DFT results

When PbNiNa2O4 in P2/m is calculated with PBEsol, the formation energy is -1.2 eV atom⁻¹. We ran PBEsol+DMFT on a palladium dopant on a nickel site (PdNi) (site 3 of 3) in Ni5Pt6P in Immm (10% Pd-doped) and found that its largest local d moment surviving at long times in the paramagnet is 0.531 μB and its max. instantaneous d moment is 1.064 μB. When an isolated sheet of GaSF in Pnnm (3-layer) is calculated with HISS, the electron effective mass is 0.33 m_0. We ran HSE06 on the (111) surface of L12 Pt3Sn in Pm-3m (6.9 Å film) and found that its calculated bandgap is 0.0 eV. When a (010) slab of Al5P3As2 (~8 Å thick ({110} of the parent cubic lattice), outermost As replaced by Sb) is calculated with PBEsol, the mean distance to the closest neighbouring atom is 2.370 angstrom, the height difference Δz between the highest and lowest atoms is 7.035 angstrom and the distance from a substituted site to the nearest host atom in the film is 2.607 angstrom. We ran PBEsol+DMFT on Ti4CN3(110) in P2/c (film 7.6 angstroms in thickness) and found that its calculated bandgap is 0.0 eV. When Mo substituting for Ta in KGeTaS5 in P-1 (1 in 6) is calculated with r2SCAN, the substitution energy is 2.3 eV. We ran SG4 on the (101) surface of FeSi2 in P4/mmm (11.9 Å film) (remark: doubtful: it includes the strain energy of another functional's geometry) and found that its surface formation energy is 2.0 J m-2. When a bromine dopant on a tellurium site (BrTe) in TlMgKSiTe4 in I222 (1 of 16 replaced) is calculated with HSE06, the substitution energy is 0.0 eV. When La4Zn4Si3Ge in C2 is calculated with PBEsol, the formation energy is -0.7 eV atom⁻¹. When AgTl2KH4 in Imm2 is calculated with EV93, the hole conductivity effective mass (directional harmonic mean) is 0.584 m_0 and the median of the energy distribution of optical transitions is 3.932 eV. We ran WC on LaNiGa in P63/mmc and found that its average DOS within approximately ±0.4 eV of the Fermi level is 0.949 states/eV per atom. We ran HISS on Bi2Sn2Au3(110) in C2/m (film 4.0 angstroms in thickness) and found that its work function Φ is 4.4 eV. When an arsenic dopant on a zinc site (AsZn) in Zn2SiO4-II (1 of 8 replaced) is calculated with PBEsol, the a-axis lattice constant is 7.153 angstrom, the cell length c is 6.398 angstrom, the average bond length at the dopant site (4 nearest neighbors) is 2.197 angstrom and the change in average atomic volume is 3.340 %. When Al4Ni3Rh in P4/mmm is calculated with r2SCAN, the average DOS within approximately ±0.4 eV of the Fermi level is 0.457 states/eV per atom. When GaIn4As2Sb3(100) in Imm2 (film 8.9 angstroms in thickness) is calculated with HSE06, the valence band maximum below the vacuum level is 5.0 eV.